First-principles data

With GW (G0W0@r2SCAN), we obtain for K2CdSnCl6 (R3) (on the lattice of K2CdSnBr6) a calculated smallest direct gap of 4.714 eV.
With HSE06+D3(BJ), we obtain for C3H3IO2 (Cmce) (P = 1.5 GPa) a calculated smallest direct gap of 3.450 eV.
Calculations on K5AgO2Se (P4/mmm) (ε_[001] = +1%, uniaxial) with HISS yield a calculated smallest direct gap of 3.365 eV and a harmonic mean of the directional hole effective masses of 1.602 m_e.
Calculations on SiC2N4 (Pn-3m) (+1% biaxial strain in the (001) plane) with hybrid DFT (HSE06) yield a calculated smallest direct gap of 5.588 eV, an E_strained − E_unstrained of -0.054 meV per atom and a mean biaxial stress (tension positive) of -0.031 GPa.
Calculations on SrCaMgPAs (Cmc21) ((100) biaxial strain, ε = +3.6%) with hybrid DFT (HSE06) yield a calculated smallest direct gap of 1.859 eV, an E_strained − E_unstrained of 17.29 meV per atom and a mean biaxial stress (tension positive) of 2.932 GPa.
With hybrid DFT (HSE06), we obtain for SrGaBO4 (Pnma) a calculated smallest direct gap of 5.549 eV.
With hybrid DFT (HSE06), we obtain for InNbO4 (P2/c) (-1% biaxial strain in the (001) plane) a calculated smallest direct gap of 5.088 eV, an E_strained − E_unstrained of 2.486 meV per atom and a mean biaxial stress (tension positive) of -3.038 GPa.
Calculations on LiNCO (R-3) with DFT (PBEsol) yield a calculated smallest direct gap of 4.948 eV.